First-principles data

At the HSE06 level, TiZr3Sb2As2 (P3m1) shows an electronic density of states near the Fermi level (within about 0.4 eV) of 0.270 states/eV per atom.

According to r²SCAN, a gallium atom occupying a germanium lattice site in ZrLaGe (I4/mmm) (1 in 10) has an electronic density of states near the Fermi level (within about 0.4 eV) of 1.196 states/eV per atom.

According to vdW-DF-C09, MgCd3HgO5 (Cm) (remark: doubtful: it includes the strain energy of another functional's geometry) has a formation energy per atom of -1.59 eV/atom.

According to PBEsol, a neutral gold monovacancy (8-fold site) in GaAu5Sc6 (C2/m) (36-atom cell, from the pure elements) has a formation energy E_f of 1.92 eV.

At the r²SCAN level, a silicon atom occupying an indium lattice site (next to 4 As) in Ga5In3As7Sb (P1) (1 in 6) shows a computed energy separation between the highest filled and lowest empty states of 0.000 eV.

At the r²SCAN level, a lithium atom occupying a germanium lattice site (site 1 of 2) in GeS2 (Fdd2) (1 in 12) shows a lattice parameter a of 10.48 Å, a cell parameter along the b axis of 23.36 Å, a c of 8.597 Å, a ⟨d_NN⟩ (dopant site, 4-fold coordination) of 2.345 Å and a ΔV_atom/V_atom of 4.433 %.

At the r2SCAN+D3(BJ) level, Pt3TiS3Te5 (Cm) shows an electronic density of states near the Fermi level (within about 0.4 eV) of 0.230 states/eV per atom.

According to DSH, Zn2CaRb2Se3S (Cm) has a computed bandgap energy of 3.59 eV.

According to LDA, the (100) surface of Hf2AlSi2 (Immm) (9.6 Å film) (remark: doubtful: it includes the strain energy of another functional's geometry) has a surface energy per unit area of 2.04 J m⁻².

At the v2-sregTM level, HfTi5C3N3 (P4mm) shows an electronic density of states near the Fermi level (within about 0.4 eV) of 0.322 states/eV per atom.

According to r²SCAN, a mercury atom occupying a gallium lattice site in Ga2Te5 (I4/m) (1 in 16) has a lattice parameter a of 8.117 Å, a c of 6.971 Å, a ⟨d_NN⟩ (dopant site, 4-fold coordination) of 2.835 Å and a ΔV_atom/V_atom of -0.021 %.

At the r²SCAN level, the SnAu2Sb(11-20) surface (R-3m) (14.2 Å film) shows an electronic density of states near the Fermi level (within about 0.2 eV) of 0.470 states/eV per atom.

According to SevenNet-0 (machine-learned potential), TiMnFeCo (F-43m) has a mean atomic volume of 12.3 A^3/atom.

At the HSE06 level, a bromine atom occupying a sulfur lattice site (site 1 of 2) in Cd2SSe (P-1) (1 in 9) (remark: doubtful: it includes the strain energy of another functional's geometry) shows a substitution energy E_sub of -0.23 eV.

At the r²SCAN level, Ca3Zn4 (Immm) shows an incompressibility of 35 GPa.

At the r2SCAN+rVV10 level, a hydrogen atom occupying an oxygen lattice site (3-fold site) in MnBaS2O8 (R-3) (1 in 32) shows a computed largest energy gap near the Fermi level of 2.301 eV and a computed energy separation between the highest filled and lowest empty states of 2.301 eV.

According to HSE06+D3(BJ), a neutral selenium monovacancy (site 3 of 7) in Hf4SSe7 (Pm) (24-atom cell) (remark: doubtful: the moment doesn't fit the electron count, so bands are partly filled on this k-mesh) has a computed largest energy gap near the Fermi level of 0.412 eV, a computed energy separation between the highest filled and lowest empty states of 0.000 eV, a net spin magnetization integrated over the cell of 1.25 μB and a highest spin magnetic moment among all atomic sites of 0.186 μB.

At the r²SCAN level, the 3R-CaGe2(11-20) surface (R-3m) (7.9 Å film) shows a work function φ of 3.64 eV.

According to r²SCAN, Zn substituting for In in Hf6FeIn2 (P-62m) (1 in 6) has a lattice parameter a of 7.963 Å, a c of 3.338 Å, a ⟨d_NN⟩ (dopant site, 11-fold coordination) of 3.031 Å and a ΔV_atom/V_atom of -1.358 %.

At the PBEsol level, the AgCoLa2(010) surface (P21/m) (8.9 Å film) shows an electronic density of states near the Fermi level (within about 0.2 eV) of 0.870 states/eV per atom.

According to HSE06, Sn8Ge7Si (P1) (remark: doubtful) has an electronic density of states near the Fermi level (within about 0.4 eV) of 0.058 states/eV per atom.

According to PET-MAD-S 1.6 (machine-learned potential), Sn8Pd7 (P2/m) has a formation energy per atom of -0.45 eV/atom.

According to r²SCAN, Hf4Nb2C3N3 (P2/m) has a lattice parameter a of 5.574 Å, a cell parameter along the b axis of 3.214 Å and a c of 7.828 Å.

According to HISS, the Ga3NPSb(010) surface (Cm) (5.6 Å film) has a computed bandgap energy of 1.47 eV.